{"compound": "BaTmCuS3", "space_group": "Cmcm", "system": "light: sun, lifetime: 1, gap: HSE06, bands: semilocal", "method": "a photovoltaic cell's simulation (drift-diffusion, with HSE06's gap and AMSET on r2SCAN's bands)", "cell efficiency in sunlight [%]": 4, "open-circuit voltage in sunlight [V]": 1.27, "short-circuit current per watt in sunlight [mA/W]": 41, "fill factor in sunlight [%]": 76}
{"compound": "chalcopyrite MgSiP2", "space_group": "I-42d", "system": "light: sun, lifetime: 1, gap: HSE06, bands: semilocal", "method": "a photovoltaic cell's simulation (drift-diffusion, with HSE06's gap and AMSET on r2SCAN's bands)", "cell efficiency in sunlight [%]": 4.1, "open-circuit voltage in sunlight [V]": 1.20, "short-circuit current per watt in sunlight [mA/W]": 42, "fill factor in sunlight [%]": 82}